Simulation summary

α-cristobalite SiO2(101) with a single-silanol density of 4.9 nm⁻², band of the O-H stretch of hydrogen-bonded OH bonded to Al and Si (one mode per cell) at the reacting site after the step Al-O-H* + HfCl4 → Al-O-HfCl3* + HCl (earlier: AlMe3 monomer binds at O-H and loses Me as CH4, then H2O replaces the grafted group's Me with OH, releasing CH4 (twice)), A_cell = 1.6 nm² by DFT (PBEsol) (remark: such values missed their lab check in r2SCAN+rVV10; the product may have lower forms) -> harmonic frequency ω 2865 cm^-1
amorphous InGaZnO4 with 6.9 OH per nm², band of the O-H stretch of OH bonded to Ga and Si (one mode per cell) at the reacting site after the step O-SiH2(NHtBu)* + H2O → O-SiH2(OH)* + tBuNH2 (earlier: SiH2(NHtBu)2 binds at O-H and loses NHtBu as tBuNH2), 1.2 nm² cell by r2SCAN+rVV10 (remark: such values missed their lab check in r2SCAN+rVV10; one small patch, and a learned potential made the glass; the product may have lower forms) -> harmonic frequency ω 3686 cm^-1, anharmonic frequency (Morse estimate) 3491 cm^-1, harmonic vibrational frequency upon H-to-D isotopic substitution 2684 cm^-1